Compound & Symmetry & Functional & Remark & Mixing energy relative to RbAgHgSe$_2$ and RbAgCdSe$_2$ in the I-4m2 structure [meV/atom] \\
\hline
Rb2Ag2CdHgSe4 & C222 & sX-LDA & doubtful: it includes the strain energy of another functional's geometry & 0.415 \\